When Mo(110) bonded to pseudobrookite-structured Ta₃N₅(011) is calculated with r2SCAN+rVV10 with HSE06 band edges, the barrier height Φ_Bn is 0.31 eV.
When Al on diamond(110) is calculated with r2SCAN with HSE06 band edges (remark: this method failed its lab check), the barrier height Φ_Bn is 4.37 eV and the barrier height Φ_Bp is 0.92 eV. In the lab, Al on C (diamond) shows a Schottky barrier for holes of 1.95 eV (p-type).
When RuB2 on ZnO(0001) is calculated with r2SCAN with HSE06 band edges (remark: this method failed its lab check), the barrier height Φ_Bn is -1.38 eV and the barrier height Φ_Bp is 3.88 eV.
We ran r2SCAN+rVV10 with HSE06 band edges on cubic BAs(111)B contacted by orthorhombic ZrPtGe(001) (remark: this method failed a lab check: a barrier's change between two metals on one substrate) and found that its barrier height Φ_Bn is 1.64 eV and its barrier height Φ_Bp is 0.11 eV.
We ran r2SCAN with HSE06 band edges on YCu₅/AlAs(110) (remark: this method failed its lab check) and found that its barrier height Φ_Bn is 0.65 eV and its barrier height Φ_Bp is 1.34 eV.
When NbGa₃/Si(001) is calculated with r2SCAN with HSE06 band edges (remark: this method failed its lab check), the barrier height Φ_Bn is 0.37 eV and the barrier height Φ_Bp is 0.75 eV.
When AuGa on β-Ga2O3(100) is calculated with r2SCAN with HSE06 band edges (remark: this method failed its lab check), the barrier height Φ_Bn is 0.21 eV and the barrier height Φ_Bp is 3.97 eV.
When Er₃Si₅/Si(110), with Sc segregated at the interface is calculated with r2SCAN with HSE06 band edges (remark: this method failed its lab check; 4f levels left out), the barrier height Φ_Bn is 0.66 eV and the barrier height Φ_Bp is 0.46 eV.
We ran r2SCAN with HSE06 band edges on Ni₄B₃/SiGe(110) (remark: this method failed its lab check) and found that its barrier height Φ_Bn is 0.63 eV and its barrier height Φ_Bp is 0.40 eV.
When Sr5Ge3 on AlAs(110) is calculated with r2SCAN with HSE06 band edges (remark: this method failed its lab check), the barrier height Φ_Bn is 0.93 eV and the barrier height Φ_Bp is 1.06 eV.
When ML ZrSe₃ contacted by ZrSiSe is calculated with r2SCAN+rVV10 with HSE06 band edges (remark: this method failed a lab check: a barrier's change between two contacts, against spectra), the barrier height Φ_Bn is 0.402 eV and the barrier height Φ_Bp is 0.822 eV.
When rhombohedral MoS₂(0001) contacted by tetragonal TiAl(101) is calculated with r2SCAN+rVV10 with HSE06 band edges (remark: this method failed a lab check: a barrier's change between two metals on one substrate), the barrier height Φ_Bn is 0.57 eV and the barrier height Φ_Bp is 0.84 eV.